According to r²SCAN+D3(BJ), Ge substituting for In (site 3 of 3) in In3GaSe4 (Cm) (1 in 12) has a lattice constant a of 7.934 Å, a lattice constant b of 33.28 Å, a c-axis length of 3.935 Å, a mean distance between the dopant and its 4 nearest neighbours of 2.594 Å and a volumetric strain based on volume per atom of -0.574 %.
At the DFT-r2SCAN level, a (001) film of ErTiGe (about 8 Å thick, with Y for the outermost Er) shows a workfunction of 2.7 eV.